Formula; Symmetry; System; Method; Result; lab value
hexagonal Mg2Ni; -; -3% axial strain in the [0001] direction; DFT-LDA; "lattice constant a 5.114 Å; lattice constant c 12.52 Å; density 3.771 g/cm³; mean distance to the nearest neighbour 2.576 Å; shortest distance from Ni to its first shell of neighbours 2.545 Å; longest distance from Ni to its first shell of neighbours 2.632 Å"; "unstrained Mg2Ni (P6222): a = 5.216, c = 13.2 Å; unstrained Mg2Ni (hexagonal, P6222): density 3.43 g/cm³ (calculated from unit cell)"
1T-HfSe2; P-3m1; +2% biaxial strain in the (0001) plane; PBE+D3(BJ); "lattice constant a 3.790 Å; lattice constant c 6.016 Å; density 7.464 g/cm³; mean distance to the nearest neighbour 2.684 Å; shortest distance from Se to its first shell of neighbours 2.684 Å; longest distance from Se to its first shell of neighbours 2.684 Å"; "unstrained HfSe2 (CdI2 type, P-3m1): a = 3.748 Å; unstrained HfSe2 (P-3m1): density 7.46 g/cm³"
ordered In0.5Ga0.5P0.5As0.5; Pmn21, orthorhombic; -1% biaxial strain parallel to (001); DFT (PBE); "lattice constant a 4.098 Å; lattice constant b 8.186 Å; lattice constant c 5.902 Å; density 4.871 g/cm³; mean distance to the nearest neighbour 2.448 Å; shortest distance from As to its first shell of neighbours 2.486 Å"; -
Zr2HfCN2; I4/mmm, tetragonal; -; DFT (PBEsol); "lattice constant a 3.231 Å; lattice constant c 13.74 Å; density 9.282 g/cm³; mean distance to the nearest neighbour 2.276 Å"; -
Hf4TiCN4; R3m, rhombohedral; -3% biaxial strain parallel to (0001); DFT (PBEsol); "lattice constant a 3.070 Å; lattice constant c 39.41 Å; density 12.85 g/cm³; mean distance to the nearest neighbour 2.193 Å; shortest distance from Hf to its first shell of neighbours 2.205 Å; longest distance from Hf to its first shell of neighbours 2.251 Å"; -
ZrNb5N6; Cmmm, orthorhombic; under 6 GPa; r2SCAN meta-GGA; "lattice constant a 4.394 Å; lattice constant b 13.29 Å; lattice constant c 4.423 Å; density 8.224 g/cm³; mean distance to the nearest neighbour 2.176 Å; shortest distance from N to its first shell of neighbours 2.150 Å"; -
PbO; -; isolated sheet; DFT (PBEsol); "lattice constant a 3.969 Å; mean distance to the nearest neighbour 2.318 Å; height between the outermost atoms 2.397 Å; shortest distance from O to its first shell of neighbours 2.318 Å; longest distance from O to its first shell of neighbours 2.318 Å"; -
Ta2W2Mo; Fmm2, orthorhombic; -1.6% axial strain in the [001] direction; DFT (PBEsol); "lattice constant a 3.194 Å; lattice constant b 4.586 Å; lattice constant c 22.17 Å; density 16.88 g/cm³; mean distance to the nearest neighbour 2.701 Å; shortest distance from Ta to its first shell of neighbours 2.727 Å"; -
Mo2N; R-3m; -; DFT-LDA; "lattice constant a 2.863 Å; lattice constant c 14.71 Å; density 9.820 g/cm³; mean distance to the nearest neighbour 2.119 Å"; Mo2N (fcc, Fm-3m): density 9.46 g/cm³
Ge2Sc2Te5; P-3m1, trigonal; -; rVV10; "lattice constant a 4.234 Å; lattice constant c 17.25 Å; density 5.414 g/cm³; mean distance to the nearest neighbour 2.957 Å; shortest distance from Ge to its first shell of neighbours 3.015 Å; longest distance from Ge to its first shell of neighbours 3.044 Å"; -
AlB2-type CrB2; P6/mmm; at 8 GPa; DFT (PBE); "lattice constant a 2.933 Å; lattice constant c 2.989 Å; density 5.490 g/cm³; mean distance to the nearest neighbour 1.882 Å; shortest distance from Cr to its first shell of neighbours 2.259 Å; longest distance from Cr to its first shell of neighbours 2.259 Å"; "CrB2 (P6/mmm) at ambient pressure: density 5.1 g/cm³; CrB2 (θ, AlB2 type, P6/mmm) at ambient pressure: a = 2.969, c = 3.066 Å"
AgCuCl2; P3m1; +3.6% biaxial strain in the (0001) plane; DFT (PBE); "lattice constant a 4.088 Å; lattice constant c 6.682 Å; density 4.161 g/cm³; mean distance to the nearest neighbour 2.432 Å; shortest distance from Ag to its first shell of neighbours 2.589 Å; longest distance from Ag to its first shell of neighbours 2.618 Å"; -
SnPtS4; P-3m1, trigonal; -; PBE+D3(BJ); "lattice constant a 3.614 Å; lattice constant c 10.66 Å; density 6.089 g/cm³; mean distance to the nearest neighbour 2.485 Å"; -
RhPd; R-3m, rhombohedral; +0.75% biaxial strain parallel to (0001); DFT (PBEsol); "lattice constant a 2.732 Å; lattice constant c 26.34 Å; density 12.25 g/cm³; mean distance to the nearest neighbour 2.668 Å; shortest distance from Pd to its first shell of neighbours 2.716 Å; longest distance from Pd to its first shell of neighbours 2.760 Å"; -
W2TeO9; Cmmm, orthorhombic; -2.4% axial strain in the [001] direction; DFT (PBEsol); "lattice constant a 7.405 Å; lattice constant b 12.70 Å; lattice constant c 3.713 Å; density 6.078 g/cm³; mean distance to the nearest neighbour 1.882 Å; shortest distance from O to its first shell of neighbours 1.856 Å"; -
LuPtIn2; P4/mmm, tetragonal; -; DFT (PBEsol); "lattice constant a 4.232 Å; lattice constant c 4.524 Å; density 12.29 g/cm³; mean distance to the nearest neighbour 2.992 Å"; -
ordered Sn0.125Ge0.125Si0.75; R3m, rhombohedral; under 3 GPa; DFT (PBE); "lattice constant a 7.891 Å; lattice constant c 9.634 Å; density 3.450 g/cm³; mean distance to the nearest neighbour 2.392 Å; shortest distance from Ge to its first shell of neighbours 2.406 Å; longest distance from Ge to its first shell of neighbours 2.558 Å"; -
ZnTe; P63mc, hexagonal; +1.5% axial strain in the [11-20] direction; DFT (PBEsol); "lattice constant a 4.277 Å; lattice constant c 27.91 Å; density 5.741 g/cm³; mean distance to the nearest neighbour 2.621 Å; shortest distance from Te to its first shell of neighbours 2.620 Å; longest distance from Te to its first shell of neighbours 2.633 Å"; unstrained ZnTe (zincblende, F-43m): density 5.7 g/cm³
Ta2NbRu3; P4/mmm; -2% biaxial strain in the (001) plane; DFT (PBE); "lattice constant a 3.012 Å; lattice constant c 10.45 Å; density 13.28 g/cm³; mean distance to the nearest neighbour 2.710 Å; shortest distance from Nb to its first shell of neighbours 2.844 Å; longest distance from Nb to its first shell of neighbours 3.492 Å"; -
Cs3PdF5; P4/mbm, tetragonal; -; r2SCAN meta-GGA; "lattice constant a 7.864 Å; lattice constant c 6.657 Å; density 4.842 g/cm³; mean distance to the nearest neighbour 2.430 Å"; a = 7.848, c = 6.688 Å (tetragonal, single crystal)
Pb2HfSnO6; I4mm; at 6 GPa; DFT (PBEsol); "lattice constant a 5.724 Å; lattice constant c 8.150 Å; density 10.04 g/cm³; mean distance to the nearest neighbour 2.123 Å"; -
FePtPdNi; Pmmm, orthorhombic; +2.4% biaxial strain parallel to (100); DFT (PBEsol); "lattice constant a 3.505 Å; lattice constant b 3.879 Å; lattice constant c 3.900 Å; density 13.03 g/cm³; mean distance to the nearest neighbour 2.614 Å; shortest distance from Pd to its first shell of neighbours 2.614 Å"; -
ordered Sc0.5In0.25Ga0.25N; I4/mmm, tetragonal; -; DFT (PBE); "lattice constant a 4.517 Å; lattice constant c 9.023 Å; density 5.961 g/cm³; mean distance to the nearest neighbour 2.207 Å; shortest distance from N to its first shell of neighbours 2.124 Å; longest distance from N to its first shell of neighbours 2.387 Å"; -
ordered Hf0.25Ti0.75O2; C2/m, monoclinic; -0.75% axial strain in the [001] direction; DFT (PBE); "lattice constant a 9.419 Å; lattice constant b 6.087 Å; lattice constant c 4.672 Å; density 5.581 g/cm³; mean distance to the nearest neighbour 1.974 Å; shortest distance from Ti to its first shell of neighbours 1.952 Å"; -